Simulation summary

elementary step *HfNI$_2$ → *HfI$_2$ + *N on the Hf/N-terminated (100) facet of HfN; rev-vdW-DF2; hafnium-nitrogen distance in the activated complex (bond being broken) 2.91 angstrom; ν‡ (magnitude of the imaginary frequency, fixed slab) 67 cm⁻¹; q$_{Bader}$(ads) at the TS -1.34 e; zero-point energy contribution to the forward activation barrier -0.03 eV